Task: estimate the r2SCAN meta-GGA result for tetragonal Fe1 Mg2 N1 Pd1 (P4/mmm).
Answer: DOS within ~0.2 eV of EF 0.377 states/eV per atom, spin polarization near EF -55.55 % and maximum site-projected spin moment 2.540 μB

Task: estimate the DSH result for C2H3AgClN (P21/m) (at 1.5 GPa).
Answer: theoretical energy band gap 6.0 eV

Q: What does HSE06 hybrid DFT give for corundum-type V2O3 (under 6 GPa)?
A: The maximum site-projected spin moment is 1.894 μB.
Experiment gives V2O3 (R-3c) at ambient pressure an ordered moment of 1.2 μB (for V).

Q: What does HSE06 hybrid DFT give for cubic Co1 Ge1 Mn1 Rh1 (F-43m)?
A: The theoretical energy band gap is 0.0 eV.